Simulation summary

formula  method  remark  result
Bi(0001) on OsB2(110) (ruthenium diboride structure)  r2SCAN+rVV10  -  ideal work of separation 1.06 J m-2; contact angle 0 deg; interface spacing 2.35 angstrom
Pd(001)–BaO-terminated BaTiO$_{3}$(001) (cubic perovskite structure) interface  r2SCAN+rVV10  the interface didn't stay intact; this method failed a lab check: a work of adhesion's change between two substrates  ideal work of separation 0.92 J m-2; interfacial work of adhesion (bounded above by 2γ of the metal) 0.92 J m-2; contact angle 124 deg
4H SiC(11$\bar{2}$0)/BeAl$_{2}$O$_{4}$(101) [Pnma] stack  r2SCAN+rVV10  -  ideal work of separation 2.01 J m-2; shortest nearest-neighbor distance across the interface 1.68 angstrom; interface dipole (ID) 0.32 eV
ZnSb(010) [Pbca]/RbTbS$_{2}$(10$\bar{1}$4) [R$\bar{3}$m] stack  r2SCAN+rVV10  -  ideal work of separation 0.43 J m-2; shortest nearest-neighbor distance across the interface 2.33 angstrom; interface dipole (ID) 1.26 eV